First-principles data

ωB97M-V/SMD//B3LYP-D4 run on Si–O bond-breaking reaction in aqueous HF etching of As-doped oxide, modeled by the SiF₃-OAs(OH)₂ cluster, 3 extra explicit H2O, [etchant] = 1 M, associative pathway (remark: this method missed its lab check; in ωB97M-V/SMD it lies below a neighboring minimum, so is no barrier from that side) finished: Gibbs energy of the third transition state relative to the separated reactants (H transfer, 25 °C) = 1.6 kJ/mol, Gibbs energy of the fourth transition state relative to the separated reactants (H transfer, 25 °C) = 2.8 kJ/mol
DD-PBE0 run on low-density amorphous InGaZnO₄ (4.75 g/cm³) with one O atom replaced by F, O site originally coordinated by Ga (1.86 Å) and three Zn (1.96, 2.00 and 2.07 Å) (remark: a learned potential made the glass; not checked against measurements; one site in one model) finished: transition level below conduction band (+1/-1) = 0.14 eV
scalar-relativistic r2SCAN run on an isolated pair of neutral Y and Nb atoms, lowest electronic state found, spin-unrestricted (remark: the basis may hold a barely bound electron too tightly; spin-contaminated, so the true ground state's may differ) finished: net number of unpaired spins (0.35 Å apart) = 0.00
LAK + Boltzmann transport with a constant mean free path run on Pt5TlP [P4/mmm], r2SCAN structure (remark: the same calculation in r2SCAN missed its lab check; a component's sign depends on the scattering that is assumed) finished: ordinary weak-field Hall coefficient at 295 K (negative if electron-like) (field along a) = -1.31 ×10⁻¹⁰ m³/C, ordinary weak-field Hall coefficient at 295 K (negative if electron-like) (field along c) = 19.4 ×10⁻¹⁰ m³/C, ordinary weak-field Hall coefficient at 295 K (negative if electron-like) (averaged over directions) = 5.59 ×10⁻¹⁰ m³/C
RPBE on r2SCAN geometries run on AlTiN₂ [I4₁/amd], Li-on-Al substitution (Li(Al)), atomically ordered alloy (remark: not checked against measurements) finished: solution energy (against bulk Li and bulk Al) = -0.50 eV
optB88-vdW//r2SCAN+rVV10 run on H-terminated Ge(100)-(2×1), one H per surface dimer atom, reaction Ge-H* + Ge2H6 → Ge-GeH3* + GeH4, 1.28 nm² periodic slab model (remark: r2SCAN+rVV10 missed its lab check on barriers; a lower path may exist) finished: activation barrier (from the adsorbed state) = 1.93 eV, transition-state energy (relative to the separated reactants) = 1.46 eV
r²SCAN run on amorphous In-Ga-Zn oxide (In:Ga:Zn = 3:1:2), In atom (bonded to 5 O and 1 H; to 5 O without the defect; 1.90 Å from the defect) at interstitial H (charge -1; as H on metal; nearest metals Zn at 1.8 Å, In at 1.9 Å, In at 2.8 Å, Zn at 3.1 Å and Ga at 3.3 Å) (remark: not checked against measurements; a learned potential made the glass; usually not the lowest form at this charge; without the cell's charged background, about 0.2 eV higher per unit of positive charge; with the core hole its sign may differ) finished: initial-state In 1s binding-energy shift (relative to its element's mean in the defect-free film) = -0.22 eV, initial-state In 1s binding-energy shift (relative to the same atom without the defect) = -0.47 eV
one-shot HSE06 on r2SCAN+rVV10 orbitals and geometries run on self-supporting (112)-cut sheet of tetragonal anatase (I41/amd) TiO₂ made up of 2 layers of cations, unpassivated (remark: not checked against measurements; the film left that phase as it relaxed, and what it became depends on the search; these methods wrongly put other TiO2 phases below rutile) finished: energy relative to the bulk rutile (P42/mnm) phase = 458.9 meV per cation